First-principles data

With r2SCAN+rVV10, we obtain for the reaction O-H* + Al2Me6 → O-Al2Me5* + CH4 (first ligand exchange) on α-cristobalite SiO2(101) with 4.9 single silanols per nm² (1.63 nm² cell) a ZPE contribution to E_a (from the adsorbed state) of -0.02 eV, a vibrational zero-point contribution to the saddle-point energy relative to the reactants at infinite separation of -0.01 eV, a change in zero-point energy upon adsorption, before any reaction of 0.01 eV and a ΔE_ZPE of reaction, separated products minus separated reactants of -0.02 eV.

Calculations on the reaction HCOOH* → HCO* + OH* on Rh(211) precovered with 1.7 hfac per nm² (1.78 nm² cell, hfac: hexafluoroacetylacetonate) with rev-vdW-DF2 (remark: this method missed its lab check on clean surfaces' barriers; the layer has a lower arrangement that the search missed; the search may have missed a lower arrangement of the layer; any barrier to entering the layer is left out) yield an apparent activation barrier, referenced to the gas-phase reactant of -0.34 eV.

With r2SCAN+rVV10//rev-vdW-DF2, we obtain for dissociation of surface-bound cyclo[CH(SiH3)CHCHCHCH] into cyclo[CH(SiH2)CHCHCHCH]* and H* on Mo5Si3(110) terminated by Si (remark: not checked against measurements) a reaction energy relative to isolated adsorbed species, without coadsorbate interactions of -0.87 eV.

With r2SCAN+rVV10, we obtain for an O atom (bonded to 2 O) of intact adsorbed O3 on bare, unpassivated (110) GaAs (coverage 0.74 per nm²) (remark: at best metastable, as a reacted form is lower; a bond of the surface opens) a minimum O–O bond length of 1.41 Å, a longest O–O bond length of 1.50 Å and a vertical position with respect to the top non-H surface atom prior to adsorption of 0.2 Å.

With r2SCAN, we obtain for the O atom (of those within 4 Å) whose 1s level changes most at interstitial H (charge -1) in amorphous In-Ga-Zn oxide (In:Ga:Zn = 2:1:3) (remark: such values missed their lab check; a learned potential made the glass; some sites aren't minima in HSE06; some sites include a lasting rearrangement of the glass; most sites probably have a lower form) a mean absolute ¹⁷O NQCC (C_Q) for the 3 sites with a first coordination shell of 2 In and 1 Zn of 3.78 MHz, a mean magnitude of the nuclear quadrupole coupling constant C_Q of ¹⁷O over the 3 sites bonded to 1 In, 1 Ga and 1 Zn of 4.58 MHz, a mean magnitude of the nuclear quadrupole coupling constant C_Q of ¹⁷O over the 3 sites bonded to 1 In, 1 Ga and 2 Zn of 3.26 MHz and a mean absolute ¹⁷O NQCC (C_Q) for the 3 sites with a first coordination shell of 1 In and 3 Zn of 1.63 MHz.

With LAK with a full core hole on r2SCAN geometries, we obtain for an O atom (neighbours Ga at 1.78 Å (which has 4 O), Ga at 1.80 Å (4 O), Zn at 2.44 Å (5 O)) in amorphous GaZnO_x (Ga/Zn = 1/2) (defect-free, quenched sample 7, rearranged to a lower form, 1 eV broadening, energy scale calibrated to ZnO's measured peak) (remark: not checked against measurements; a learned potential made the glass) an absolute height of the 1st of 3 peaks in the oxygen K-edge absorption spectrum of 0.82 Mb, a X-ray absorption cross-section σ at the 2nd of 3 O K-edge peaks of 0.83 Mb and a maximum cross-section of the 3rd of 3 peaks in the O K-edge absorption spectrum of 0.60 Mb.

Calculations on the aqueous reaction H2O + C6H10O3Si2 (SMILES O[Si](O)(O[SiH3])c1ccccc1) → SiH3(OH) + C6H8O3Si (SMILES O[Si](O)(O)c1ccccc1) (undissociated molecules at 1 mol/L in pure water, no explicit solvent) with PBE0-D3(BJ)/SMD//B3LYP-D4 (remark: checked against only a few measurements) yield a ΔG of reaction (25 °C) of 6.5 kJ/mol.

Calculations on NH3-mediated hydrolytic B-O cleavage of BF2-OSi(OH)3 (a cluster representing borosilicate glass) in water (3 further explicit waters, etchant at 1 mol/L, associative path) with LC-ωPBE-D3(BJ)/SMD//B3LYP-D4 (remark: this method missed its lab check; the change with temperature is unreliable; rough, as its top isn't a saddle) yield a lg(k/s⁻¹) per bond from Eyring theory at 80 °C and c(etchant) = 1 mol/L of 0.1.

Calculations on Hf on Mg's site in MgO (space group Fm-3m) (charge +1, 1 unpaired electron, no free-carrier scattering, 1e20 defects/cm³) with r2SCAN + T-matrix and Boltzmann transport (remark: this method missed its lab check on dopants that give free carriers; the defect's scattering is probably a little low; leaves out scattering by the defect's spin or reorientation) yield a lattice thermal conductivity reduction at 300 K of 38 % and an increase in thermal resistivity at 300 K of 12 m K/kW.

With r2SCAN, we obtain for the vacancy-lanthanum pair (V_O–La_Zr) in HZO (HfZrO4) (space group #7) (on the O site with 1 Hf + 2 Zr neighbours at a mean 2.11 Å, net spin 0 μB at charge +1 and 1 μB at charge 0) a mass-weighted atomic displacement between the relaxed +1 and 0 charge states of 2.91 amu^½ Å and a largest shift in atomic position between the relaxed +1 and 0 charge states of 0.28 Å.

Calculations on a shorted metal-ferroelectric-metal structure of Pca2_1 Hf0.5Zr0.5O2(001) with Mo(110) as top and bottom electrodes (8 cation planes thick, ordered alloy, bcc Mo strained to fit the film, abrupt single-domain model, polarization counted from cubic fluorite, polarized from bottom to top, with one added O atom between cation planes 2 and 3 from the bottom, one per 79 Å², neutral cell) with RPBE on r2SCAN+rVV10 geometries (remark: not checked against measurements) yield an oxygen insertion energy referenced to O2 at 0 K, uncorrected of 1.74 eV.

With optB88-vdW on rev-vdW-DF2 geometries, we obtain for an ordered monolayer of the thiol C6H5F9S (R-SH → RS* + H*, R = 1H,1H,2H,2H-perfluorohexyl, H* on a surface anion) on bare GaN(10-10) (3.04 molecules per nm², 1 per cell) (remark: not checked against measurements) a grafting energy per molecule from the vapour onto the ungrafted surface (favourable when negative) of -3.45 eV.